Calculated properties

Ru2VO7 (Cc, No. 9)
functional: r2SCAN+rVV10
ΔEf: -1.6 eV per atom

VMoF8 (C2/m, No. 12)
functional: HSE06+D3
ΔEf: -2.7 eV per atom

GeTc2O6 (Pbcn, No. 60)
functional: HSE06
ΔEf: -1.6 eV per atom

Sc2SiTe5 (P-1, No. 2)
functional: r2SCAN+rVV10
ΔEf: -0.8 eV per atom

Sn2MoO6 (Cc, No. 9)
functional: r2SCAN+U
ΔEf: -2.0 eV per atom

RuBe3 (Pm-3m, No. 221)
functional: r2SCAN
ΔEf: -0.3 eV per atom

Rb3AsTeS3 (Pnma)
functional: r2SCAN
ΔEf: -0.9 eV per atom

MgAl2Se4 (P-3m1, No. 164)
functional: r2SCAN
ΔEf: -1.1 eV per atom

Nb2SeS2 (C222_1, No. 20), treated as non-magnetic
functional: r2SCAN+rVV10
ΔEf: -1.2 eV per atom

Y6O8(O2) (C2/m, No. 12)
functional: r2SCAN
ΔEf: -3.6 eV per atom

SrSnO (P-1, No. 2)
functional: r2SCAN
ΔEf: -1.9 eV per atom

YGe3N5 (P2_13, No. 198)
functional: r2SCAN
ΔEf: -0.4 eV per atom